First-principles data

| crystal | symmetry | case | theory | result | experiment |
|---|---|---|---|---|---|
| ZrMo2O8 | P-3m1 | - | PBE+D3(BJ) | length of lattice vector a 5.899 Å; cell length c 5.851 Å; density ρ 3.872 g/cm³; mean nearest-neighbour distance 1.783 Å; average spacing between neighboring layers 5.851 Å | ZrMo2O8 (phase not stated): density = 3.9 g/cm³ |
| ordered Ga0.5Al1.5O3 | R3 | Si(Al) (site 3 of 3), 1 in every 12 substituted | LDA | length of lattice vector a 4.814 Å; cell length c 13.05 Å; doped-site bond distance d_avg, averaged over the 6 nearest neighbours 1.816 Å; per-atom volume change ΔV/V_0 1.073 % | - |
| W2GeSi3 | Amm2 | Bi substituting for Ge, 25% Bi | PBEsol | length of lattice vector a 4.612 Å; unit-cell edge length b 4.621 Å; cell length c 8.032 Å; doped-site bond distance d_avg, averaged over the 10 nearest neighbours 2.758 Å; per-atom volume change ΔV/V_0 3.426 % | - |
| WGeSi | Cmcm | - | PBEsol | length of lattice vector a 4.608 Å; unit-cell edge length b 8.005 Å; cell length c 4.602 Å | - |